Simulation summary

adlayer of NH3 on Al-terminated D023-ZrAl3(110), 1.47 nm² cell by harmonic free energies on optB88-vdW//rev-vdW-DF2 (remark: not checked against measurements; rough, and ignores reactions) => coverage in equilibrium with 10 Pa of NH3 at 200 °C 0.0 per nm², coverage in equilibrium with 10 Pa of NH3 at 300 °C 0.0 per nm², coverage in equilibrium with 10 Pa of NH3 at 400 °C 0.0 per nm²